DFT results

compound, case, functional, remark, "TS6 electronic energy relative to the reactant asymptote, Si-O bond cleavage [kJ/mol]"
OH⁻ attack on a SiF3-OSi(OH)3 cluster representing SiO2 with Si–O bond rupture in aqueous medium, "1 M etchant, 6 more waters treated explicitly, associative channel", ωB97M-V/SMD//B3LYP-D4, "this method missed its lab check; no saddle was found, so a constrained structure stands in for it", -128.8